{"compound": "Ti2Os3As", "space_group": "P-3m1", "method": "r2SCAN", "theoretical density [g/cm3]": 14.22, "energy relative to competing phases [meV/atom]": 247, "cohesive energy [eV atom⁻¹]": 6.47, "D(EF) [per eV per atom]": 0.41}
{"compound": "CaWO4", "space_group": "I4_1/a", "method": "r2SCAN", "theoretical density [g/cm3]": 6.13, "energy relative to competing phases [meV/atom]": -135, "cohesive energy [eV atom⁻¹]": 6.44, "lab value": "density 6.062 g/cm³ (scheelite)"}
{"compound": "Na3AlTe3", "space_group": "Cmce", "method": "r²SCAN+rVV10", "theoretical density [g/cm3]": 3.47, "energy relative to competing phases [meV/atom]": 20, "cohesive energy [eV atom⁻¹]": 3.03}
{"compound": "CsTa2WTeSe3S2", "space_group": "Cm", "method": "r2SCAN", "theoretical density [g/cm3]": 6.51, "energy relative to competing phases [meV/atom]": 9, "cohesive energy [eV atom⁻¹]": 5.04, "D(EF) [per eV per atom]": 0.36}
{"compound": "MoCr3C2N2", "space_group": "Fmm2", "method": "r2SCAN", "theoretical density [g/cm3]": 7.26, "energy relative to competing phases [meV/atom]": 224, "cohesive energy [eV atom⁻¹]": 5.36, "D(EF) [per eV per atom]": 0.42}
{"compound": "Ba2TiS4", "space_group": "Pnma", "method": "r2SCAN", "theoretical density [g/cm3]": 3.83, "energy relative to competing phases [meV/atom]": -15, "cohesive energy [eV atom⁻¹]": 5.06}
{"compound": "weberite-type La3TaO7", "method": "r²SCAN+rVV10", "theoretical density [g/cm3]": 7.10, "energy relative to competing phases [meV/atom]": 9, "cohesive energy [eV atom⁻¹]": 7.41}
{"compound": "Pr2Si2S7", "space_group": "P-1", "method": "r2SCAN", "theoretical density [g/cm3]": 3.74}
{"compound": "Ta6Ni16Ge7", "space_group": "Fm-3m", "method": "r2SCAN", "theoretical density [g/cm3]": 11.58, "energy relative to competing phases [meV/atom]": -12, "cohesive energy [eV atom⁻¹]": 5.52, "D(EF) [per eV per atom]": 0.62}
{"compound": "Nb2SnC", "space_group": "P-3m1", "method": "r2SCAN", "theoretical density [g/cm3]": 7.71, "energy relative to competing phases [meV/atom]": 108, "cohesive energy [eV atom⁻¹]": 6.31, "D(EF) [per eV per atom]": 0.40, "lab value": "Nb2SnC (P63/mmc): density 8.4 g/cm³"}
{"compound": "Na5In4I9", "space_group": "I4/mmm", "method": "r²SCAN+rVV10", "theoretical density [g/cm3]": 4.31, "energy relative to competing phases [meV/atom]": 43, "cohesive energy [eV atom⁻¹]": 2.64}
{"compound": "CoTe", "space_group": "P6_3/mmc", "method": "r2SCAN", "theoretical density [g/cm3]": 8.30, "energy relative to competing phases [meV/atom]": 86, "cohesive energy [eV atom⁻¹]": 3.54, "D(EF) [per eV per atom]": 0.31, "lab value": "density 8.8 g/cm³ (hexagonal, 298 K)"}
{"compound": "CsLi11Ta2Sb2S16", "space_group": "P-1", "method": "r²SCAN+rVV10", "theoretical density [g/cm3]": 2.94, "cohesive energy [eV atom⁻¹]": 3.98}
{"compound": "Fe2(SeO3)2(SeO4)", "space_group": "C2/c", "method": "r²SCAN+U", "theoretical density [g/cm3]": 3.89, "energy relative to competing phases [meV/atom]": 8}
{"compound": "Mo8AlSi15", "space_group": "P4mm", "method": "r2SCAN", "theoretical density [g/cm3]": 6.26, "energy relative to competing phases [meV/atom]": 2, "cohesive energy [eV atom⁻¹]": 5.41, "D(EF) [per eV per atom]": 0.19}
{"compound": "Ca9In10Ge12O48", "space_group": "F222", "method": "r2SCAN", "theoretical density [g/cm3]": 5.27, "energy relative to competing phases [meV/atom]": 26, "cohesive energy [eV atom⁻¹]": 5.11}
{"compound": "CaO2", "space_group": "C2/c", "method": "r2SCAN", "theoretical density [g/cm3]": 3.15, "energy relative to competing phases [meV/atom]": -2, "cohesive energy [eV atom⁻¹]": 4.75, "lab value": "CaO2 (I4/mmm): density 3.23 g/cm³"}
{"compound": "Ti3Nb2Au3C4", "space_group": "P63/mmc", "method": "PBEsol", "theoretical density [g/cm3]": 10.52, "energy relative to competing phases [meV/atom]": 56, "D(EF) [per eV per atom]": 0.39}
{"compound": "Sc4Zr4In", "space_group": "I4/mmm", "method": "r2SCAN", "theoretical density [g/cm3]": 5.20, "energy relative to competing phases [meV/atom]": 110, "cohesive energy [eV atom⁻¹]": 4.66, "D(EF) [per eV per atom]": 1.40}
{"compound": "Ti5Sb6", "space_group": "P-31c", "method": "r2SCAN", "theoretical density [g/cm3]": 6.29, "energy relative to competing phases [meV/atom]": 30, "cohesive energy [eV atom⁻¹]": 4.01, "D(EF) [per eV per atom]": 0.57}
{"compound": "LaPaO4", "space_group": "I4_1/amd", "method": "r2SCAN", "theoretical density [g/cm3]": 8.56, "energy relative to competing phases [meV/atom]": 36, "cohesive energy [eV atom⁻¹]": 7.56}
{"compound": "Sc4Hf6RuC8", "space_group": "P2/m", "method": "r2SCAN", "theoretical density [g/cm3]": 8.95, "energy relative to competing phases [meV/atom]": 76, "cohesive energy [eV atom⁻¹]": 7.26, "D(EF) [per eV per atom]": 0.23}
{"compound": "CsHf8Zr4N16", "space_group": "R-3m", "method": "r2SCAN", "theoretical density [g/cm3]": 7.49, "cohesive energy [eV atom⁻¹]": 6.92, "D(EF) [per eV per atom]": 0.228}
{"compound": "PtGaSe", "space_group": "Pmn2_1", "method": "r2SCAN", "theoretical density [g/cm3]": 9.92, "cohesive energy [eV atom⁻¹]": 4.18, "D(EF) [per eV per atom]": 0.42}
{"compound": "LiSrAlF6", "space_group": "P-31c", "method": "r2SCAN", "theoretical density [g/cm3]": 3.43, "energy relative to competing phases [meV/atom]": -2, "cohesive energy [eV atom⁻¹]": 5.23, "lab value": "density 3.45 g/cm³ (trigonal, 300 K)"}
{"compound": "NaB3C2N2", "space_group": "Pm", "method": "r²SCAN+rVV10", "theoretical density [g/cm3]": 2.02, "energy relative to competing phases [meV/atom]": 26, "cohesive energy [eV atom⁻¹]": 6.39}
{"compound": "C3Bi2Se2", "space_group": "C2/m", "method": "r2SCAN", "theoretical density [g/cm3]": 6.34, "energy relative to competing phases [meV/atom]": 59, "cohesive energy [eV atom⁻¹]": 4.78, "D(EF) [per eV per atom]": 0.13}
{"compound": "Ag2ZnSi4H3I3", "space_group": "P-1", "method": "r2SCAN", "theoretical density [g/cm3]": 3.93, "energy relative to competing phases [meV/atom]": 98, "cohesive energy [eV atom⁻¹]": 2.93}
{"compound": "La2CrO6", "space_group": "C2/c", "method": "r2SCAN", "theoretical density [g/cm3]": 5.51, "energy relative to competing phases [meV/atom]": -91, "cohesive energy [eV atom⁻¹]": 6.19}
{"compound": "PtTi4O10", "space_group": "I4_1/a", "method": "r²SCAN+U", "theoretical density [g/cm3]": 5.20, "energy relative to competing phases [meV/atom]": 76}
{"compound": "Zr3TiO", "space_group": "Pm-3m", "method": "r2SCAN", "theoretical density [g/cm3]": 6.25, "energy relative to competing phases [meV/atom]": 77, "cohesive energy [eV atom⁻¹]": 6.08, "D(EF) [per eV per atom]": 0.80}
{"compound": "Ti11OsO24", "space_group": "C222", "method": "r²SCAN+U", "theoretical density [g/cm3]": 4.40, "energy relative to competing phases [meV/atom]": 34}